- corundum-type In2O3, under biaxial strain of +1% in the (0001) plane: HSE06@PBE calculated energy gap 2.27 eV; vs experimental value: unstrained In2O3 (corundum (α), R-3c): optical gap = 3.7 eV
- MoS3TeV [P3m1], under biaxial strain of +1.2% in the (0001) plane: PBE+D3(BJ) (0001) out-of-plane strain -0.440 %